orthorhombic Cs₂Ba₃GeCl₄ (Immm) | PBEsol, at 300 K with vibrations | V(300 K) from PBEsol including phonons: 38.15 Å³ per atom
orthorhombic KCu₄Se₄ (Cmmm) | PBEsol, at 300 K with vibrations | V(300 K) from PBEsol including phonons: 23.35 Å³ per atom
hexagonal Tl₂YCuTe₃ (P6₃/mmc) | PBEsol, at 300 K with vibrations | V(300 K) from PBEsol including phonons: 30.67 Å³ per atom
hexagonal Hf₄In₃ (P6/mmm) | PBEsol, at 300 K with vibrations | V(300 K) from PBEsol including phonons: 21.21 Å³ per atom